| formula | space group | case | functional | remark | result |
|---|---|---|---|---|---|
| tetragonal CaCuF4 | I4/mcm | - | r²SCAN | - | formation energy -3.1 eV atom⁻¹ |
| hexagonal LaMgAl11O19 | P6_3mc | - | r²SCAN | signs depend on the cell's orientation | e15 coefficient 0.09 C/m2; e31 coefficient 0.05 C/m2; e33 coefficient -0.69 C/m2 |
| monoclinic C11H8Cl2N2OZn | C2/c | positive charge carriers (holes) | r2SCAN + SOC | - | Seebeck coefficient α for a doping density of 1e+18/cm³ at room temperature 645 μV K⁻¹; Seebeck coefficient α for a doping density of 1e+19/cm³ at room temperature 447 μV K⁻¹; Seebeck coefficient α for a doping density of 1e+20/cm³ at room temperature 251 μV K⁻¹; Seebeck coefficient α for a doping density of 1e+21/cm³ at room temperature 59 μV K⁻¹ |
| monoclinic Gd5As2O10I | C2/m | at 600 K | r²SCAN | - | median phonon mean free path for heat conduction 4.7 nm; median group velocity of heat-carrying phonons 2.3 km/s; median lifetime of the phonons responsible for heat conduction 2.3 ps |
| tetragonal YNi2Ge2 | I4/mmm | - | r²SCAN | - | vibrational free energy F_vib at T = 50 K 31 meV/atom; vibrational free energy F_vib at T = 100 K 27 meV/atom; vibrational free energy F_vib at T = 200 K 9 meV/atom; vibrational free energy F_vib at T = 298 K -21 meV/atom; vibrational free energy F_vib at T = 600 K -154 meV/atom; vibrational free energy F_vib at T = 1000 K -391 meV/atom |
| rhombohedral Ba3InRhO6 | R-3c | positive charge carriers (holes) | r2SCAN + SOC | - | Seebeck coefficient α for a doping density of 1e+18/cm³ at 600 K 788 μV K⁻¹; Seebeck coefficient α for a doping density of 1e+19/cm³ at 600 K 589 μV K⁻¹; Seebeck coefficient α for a doping density of 1e+20/cm³ at 600 K 391 μV K⁻¹; Seebeck coefficient α for a doping density of 1e+21/cm³ at 600 K 190 μV K⁻¹ |
| monoclinic AgSnO(AsO4) | C2/c | - | r²SCAN | - | energy above the convex hull 2 meV/atom; cohesive energy E_c 4.22 eV atom⁻¹; ρ_calc 6.03 g/cm^3; ΔH_f (incl. SOC) -1.319 eV atom⁻¹ |
| rhombohedral Gd2O3 | R-3c | at 600 K | r²SCAN | - | phonon thermal conductivity (κ_ph) 4.7 W/(m K); κ_L (isotopically pure) 4.7 W/(m K); phonon thermal conductivity κ_ph in grains of size 100 nm 3.2 W/(m K); lattice contribution to the thermal diffusivity 1.8 mm²/s; C_V per unit volume 2.58 MJ/(m³ K); anharmonic linewidth/frequency (heat-capacity-weighted, %) 4.6 |
| rhombohedral Pt3GaO8 | R-3m | - | r2SCAN+rVV10 | - | one-dimensional r.m.s. amplitude of vibration of platinum atoms at 0 K 0.027 angstrom; one-dimensional r.m.s. amplitude of vibration of gallium atoms at 0 K 0.042 angstrom; one-dimensional r.m.s. amplitude of vibration of oxygen atoms at 0 K 0.051 angstrom |
| Cu2Al2SeS3 | C2 | at 300 K | r²SCAN | - | cubic anharmonicity of the forces at classical thermal amplitudes as a percentage of the harmonic term 19; percent of heat-carrying phonon scattering due to four-phonon processes 12; 100 × κ_C/(κ_P + κ_C) 2 |
| monoclinic Sr2SnTe2S2 | P2_1/m | - | r2SCAN + SOC | The undoped crystal's own electrons and holes change the coefficient by 10 μV/K or more up to 10¹⁸ per cm³ at 600 K and up to 10¹⁹ at 900 K, and the second set's often at heavier doping and lower temperature too. Those values, of which some even have their sign reversed, hang on the gap, and on giving electrons and holes the same relaxation time. r2SCAN usually makes a gap too narrow. HSE06 gives these bands a gap of 0.87 eV | Seebeck coeff. (intrinsic, 3rd most conductive direction, 300 K) 264 μV K⁻¹; Seebeck coeff. (intrinsic, 3rd most conductive direction, 600 K) 154 μV K⁻¹; Seebeck coeff. (intrinsic, 3rd most conductive direction, 900 K) 109 μV K⁻¹ |
| tetragonal LaBiV2O8 | I-4m2 | - | HSE | - | high-frequency dielectric constant 4.34; refractive index (RI) 2.08; birefringence δ 0.255; normal-incidence reflectivity from ε_∞ 0.124; electronic polarizability volume 22.3 Å³ per formula unit |